Task: estimate the r2SCAN+U result for β-CaCr2O4.
Answer: mean atoms-in-molecules (AIM) charge on Ca 1.56 e, mean atoms-in-molecules (AIM) charge on Cr 1.84 e and mean atoms-in-molecules (AIM) charge on O -1.31 e